[DFT-PBEsol] Sc3TiN4 (scandium titanium nitride) (space group Cmmm), neutral N interstitial, 32-atom supercell, elemental reference states: energy of formation = 3.48 eV
[hybrid DFT (HSE06)] Pd-Ni-Zn compound PdNiZn5 (space group P4/mmm), neutral Zn interstitial, 28-atom supercell, elemental reference states (remark: doubtful: it includes the strain energy of another functional's geometry): energy of formation = -0.48 eV
[DFT-PBEsol] La2Ni4P3 (lanthanum nickel phosphide) (space group I-4m2), neutral P vacancy (6-fold site), 36-atom supercell, elemental reference states: energy of formation = 3.66 eV
[rVV10] Mo3VS5Se3 (space group P3m1), neutral Se interstitial, 36-atom supercell, elemental reference states: energy of formation = 1.84 eV